{"compound": "TiSnTaS6", "space_group": "#156", "system": "neutral titanium monovacancy, supercell size: 36 atoms, reference: pure elements", "method": "PBE+D3(BJ)", "formation enthalpy [eV]": 7.49}
{"compound": "CsPbI2Cl", "space_group": "P4/mmm", "method": "r²SCAN", "volume per atom [Å³ per atom]": 46.0}
{"compound": "Co", "system": "film with its surfaces parallel to the (0001) planes, around 14 Å in thickness", "method": "vdW-DF-C09", "magnetic moment per atom [μ_B/atom]": 1.59}
{"compound": "(110) rock salt HfN surface", "system": "thickness t = 9.6 Å", "method": "PW91", "DOS near EF (about ±0.2 eV) [states/eV per atom]": 0.438}